Calculated properties

When LiScTiCoCu2Al3 (Pm) is calculated with r2SCAN, the atomic volume is 14.5 Å³ per atom. We ran HSE06 on Cd6BeS3Te4 (R3m) (at 2 GPa) and found that its calculated energy band gap is 0.99 eV. When Hf4InC3 (P6_3/mmc) is calculated with TASK, the DOS near E_F (about ±0.4 eV) is 0.183 states/eV per atom. When CsNaPdSe2 (Imm2) is calculated with PBEsol, the calculated energy band gap is 0.74 eV. We ran r2SCAN on NbSTe (Imma) and found that its atomic volume is 23.2 Å³ per atom. When FeSi2 (Cmce) is calculated with r2SCAN, the calculated minimum direct band gap is 1.015 eV. In the lab, FeSi2 (Cmce) shows a smallest direct gap of 0.87 eV (β, 77 K, optical measurements). When MgMn2SeTe2 (Immm) is calculated with r2SCAN (remark: not the ground state), the atomic volume is 23.9 Å³ per atom. We ran PBEsol on Mn5B2 (C2/c) and found that its DOS near E_F (about ±0.4 eV) is 1.090 states/eV per atom, its near-E_F spin polarization is 8.21 % and its largest local spin magnetic moment μ_spin is 1.040 μB. We ran PBEsol on α-CV2 and found that its DOS near E_F (about ±0.4 eV) is 0.671 states/eV per atom. We ran PBEsol+DMFT on Rb3RhClF5 (Cm) and found that its long-time d-shell moment in the paramagnet (maximum over sites) is 0.000 μB and its largest instantaneous d-shell magnetic moment is 0.861 μB. When diarsenic trisulfide (P2_1/m) is calculated with r²SCAN+D3(BJ), the hole effective mass m_h* harmonically averaged over directions is 0.404 m_e and the median photon energy hν for optical transitions is 2.500 eV. We ran PBEsol on BaMgF4 (Cmcm) and found that its ΔH_f is -3.68 eV atom⁻¹. We ran HSE06 on HfVSb (I4/mmm) and found that its lowest optical-branch frequency at the BZ center (negative for an imaginary mode) is 77.47 cm^-1. When ordered Hf0.5Zr0.5IrCoPb (P-4m2) is calculated with LDA, the DOS near E_F (about ±0.2 eV) is 0.681 states/eV per atom, the near-E_F spin polarization is 34.42 % and the largest local spin magnetic moment μ_spin is 0.702 μB. We ran HSE06 on Ni2AgAl4 (R-3m) (remark: doubtful: it includes the strain energy of another functional's geometry) and found that its ΔH_f is -0.28 eV atom⁻¹. When Pd5Cu (P-62m) is calculated with HSE06, the calculated energy band gap is 0.00 eV. We ran r²SCAN+rVV10 on Pt2MoS4Se2 (P-6m2) and found that its atomic volume is 20.2 Å³ per atom. We ran PBEsol on TeO3 (P6322) (remark: doubtful: two programs disagree under PBEsol) and found that its median photon energy hν for optical transitions is 5.277 eV. We ran PBEsol on Hf2Ti3CN4 (I4mm) (under biaxial strain of -2% in the (110) plane) and found that its lattice strain Δd/d_0 of the (110) planes is 0.826 %. When hafnium orthosilicate (F-43m) is calculated with AM05, the calculated minimum direct band gap is 5.401 eV. When PbCuSbTe3 (P2_1/m) is calculated with MACE-MPA-0 (machine-learned potential), the bulk modulus is 17 GPa. We ran r2SCAN on Li2TeCl6 (P-31c) (remark: doubtful: it includes the strain energy of another functional's geometry) and found that its ΔH_f is -1.31 eV atom⁻¹. We ran HSE06+D3(BJ) on C10H8Br2Fe (P21) and found that its calculated energy band gap is 4.81 eV. When SnPtS3Se (Pm) is calculated with vdW-DF-cx (remark: doubtful: it includes the strain energy of another functional's geometry), the ΔH_f is -0.58 eV atom⁻¹.